Crystal & Method & Remark & Electron barrier height [eV] & Hole barrier height [eV] \\
\hline
P63/mmc ScTe(10-13) on P-1 Nb2Se9(010) & r²SCAN+rVV10 with HSE06 band edges & this method failed a lab check: a barrier's change between two metals on one substrate & 0.851 & 0.637 \\
NiSb(10$\bar{1}$1) deposited on Ag$_{2}$ZnSnS$_{4}$(110) & r²SCAN+rVV10 with HSE06 band edges & this method failed a lab check: a barrier's change between two metals on one substrate & 0.588 & 0.737 \\
ML PtTe$_{2}$ supported on Co(0001) & r²SCAN+rVV10 with HSE06 band edges & this method failed a lab check: a barrier's change between two contacts, against spectra & 0.917 & -0.266 \\
Ti(0001) deposited on CuGaS$_{2}$(101) & r²SCAN+rVV10 with HSE06 band edges & this method failed a lab check: a barrier's change between two metals on one substrate & 0.783 & 1.40 \\
TaS$_{2}$(0001) deposited on RbPrSe$_{2}$(0001) & r²SCAN+rVV10 with HSE06 band edges & this method failed a lab check: a barrier's change between two metals on one substrate; 4f levels left out & 2.43 & 0.0811 \\
interface between CoSi$_{2}$ and Si(110), with Ge segregation & r²SCAN with HSE06 band edges & this method failed a lab check: a barrier's change on adding atoms & 0.534 & 0.585 \\
Pd(111) deposited on ScAlO$_{3}$(100) & r²SCAN+rVV10 with HSE06 band edges & this method failed a lab check: a barrier's change between two metals on one substrate & 2.97 & 3.56 \\
Eu on Si(001) & r²SCAN with HSE06 band edges & - & 0.136 & 0.983 \\
P63/mcm Ta5N6(0001) on Pnma GeSe(100) & r²SCAN+rVV10 with HSE06 band edges & this method failed a lab check: a barrier's change between two metals on one substrate & 0.0560 & 1.28 \\
Pnma Co2Si(001) on Immm Rb2PtS2(001) & r²SCAN+rVV10 with HSE06 band edges & this method failed a lab check: a barrier's change between two metals on one substrate & 1.92 & 0.485 \\
interface between HfSi$_{2}$ and Ge(111) & r²SCAN with HSE06 band edges & - & 0.544 & 0.108 \\
Nb(100) deposited on tetragonal ZrO$_{2}$(001) & r²SCAN+rVV10 with HSE06 band edges & this method failed a lab check: a barrier's change between two metals on one substrate & 1.25 & 4.44 \\